First-principles data

* the gas-phase protolysis GaH2(CH3) + H2 → GaH3 + CH4: CCSD(T)//ωB97X-D3(BJ) (remark: the same calculation in ωB97M-V missed its lab check on activation energies; its basis overbinds saddles with such heavy atoms, so the barrier is probably too low) activation enthalpy at 298 K relative to the separated reactants on the singlet surface 132.3 kJ/mol
* reaction WOF4 + CH3CH(CH3)OH → WO(CH3CH(CH3)O)F3 + HF in the gas phase: r²SCAN-D4//ωB97X-D3(BJ) (remark: the same calculation in ωB97M-V missed its lab check on activation energies; the saddle lies below the separated products) activation enthalpy at 298 K relative to the separated reactants on the singlet surface -16.5 kJ/mol
* gas-phase abstraction Si(CH3)3(N(CH3)2) + O → Si(CH2)(CH3)2(N(CH3)2) + OH: PBE0-D3(BJ)//ωB97X-D3(BJ) (remark: the same calculation in ωB97M-V missed its lab check on activation energies) activation enthalpy ΔH‡ at 298 K for the triplet pathway from isolated reactants -7.4 kJ/mol
* gas-phase ligand exchange Ti(N(CH3)2)2Cl2 + Al(CH3)3 → Ti(N(CH3)2)(CH3)Cl2 + Al(N(CH3)2)(CH3)2: PBE0-D3(BJ)//ωB97X-D3(BJ) (remark: not checked against measurements; the saddle lies below the separated products) activation enthalpy at 298 K relative to the separated reactants on the singlet surface 3.9 kJ/mol
* O-atom transfer IrCl(CO)3(g) + N2O(g) → IrOCl(CO)3(g) + N2(g): PBE0-D3(BJ)//ωB97X-D3(BJ) (remark: the same calculation in ωB97M-V missed its lab check on activation energies; part of the path wasn't followed, so the barrier may be higher; a far lower saddle may exist) activation enthalpy at 298 K relative to the separated reactants on the singlet surface 210.4 kJ/mol
* protolytic cleavage of a ligand from WF6 by CH3C(O)OH yielding W(CH3C(O)O)F5 and HF in the gas phase: r²SCAN-D4//ωB97X-D3(BJ) (ωB97X-V for some structures) (remark: the same calculation in ωB97M-V missed its lab check on activation energies; the saddle lies below the separated products) activation enthalpy at 298 K relative to the separated reactants on the singlet surface 41.1 kJ/mol
* gas-phase protolysis Pt(MeCp)(CH3)2F + HF → Pt(MeCp)(CH3)F2 + CH4: PBE0-D3(BJ)//ωB97X-D3(BJ) (remark: the same calculation in ωB97M-V missed its lab check on activation energies; part of the path wasn't followed, so the barrier may be higher) activation enthalpy at 298 K relative to the separated reactants on the singlet surface 141.9 kJ/mol
* reaction of MoOCl3F with HF to form MoOCl2F2 and HCl in the gas phase: PW6B95-D3(BJ)//ωB97X-D3(BJ) (remark: the same calculation in ωB97M-V missed its lab check on activation energies) activation enthalpy at 298 K relative to the separated reactants on the singlet surface 28.1 kJ/mol
* the gas-phase reaction Mo(MeCp)(CO)2(NO) + Si(NH2)4 → Mo(NHSi(NH2)3)(CO)2(NO) + MeCpH, second reactant: a molecular model of an amino group; surface modeled: silicon nitride; MeCpH: 1-methylcyclopentadiene: PW6B95-D3(BJ)//ωB97X-D3(BJ) (ωB97X-V for some structures) (remark: not checked against measurements; the saddle lies below the separated products; another of the model's groups binds in the highest saddle, which may lie too low) activation enthalpy at 298 K relative to the separated reactants on the singlet surface 101.5 kJ/mol
* gas-phase ligand-exchange reaction NbH2F3 + AlH3 → NbH3F2 + AlH2F: PBE0-D3(BJ)//ωB97X-D3(BJ) (remark: not checked against measurements; the saddle lies below the separated products) activation enthalpy at 298 K relative to the separated reactants on the singlet surface -108.3 kJ/mol
* gas-phase oxidative-addition pathway from Rh(CH2CHCH2)(CO) + CH3OH to RhH(CH2CHCH2)(CH3O)(CO): ωB97M-V//ωB97X-D3(BJ) (remark: this method missed its lab check on activation energies) activation enthalpy at 298 K relative to the separated reactants on the singlet surface 45.2 kJ/mol
* protolytic cleavage of a ligand from In(CH3)3 by CH3C(O)OH yielding In(CH3C(O)O)(CH3)2 and CH4 in the gas phase: ωB97M-V//ωB97X-D3(BJ) (remark: this method missed its lab check on activation energies) activation enthalpy at 298 K relative to the separated reactants on the singlet surface -29.3 kJ/mol